We ran r2SCAN meta-GGA on the (10-10) surface of six-layer hexagonal BaRuO3 and found that its Ead of H using r²SCAN is -1.025 eV, its CO adsorption energy (r2SCAN) is -2.02 eV and its atomic hydrogen adsorption energy minus CO adsorption energy from the r²SCAN meta-GGA is 1.00 eV. We ran r2SCAN meta-GGA on the (10-10) surface of CeCo3Ga2 [P-62m] and found that its Ead of H using r²SCAN is -0.57 eV.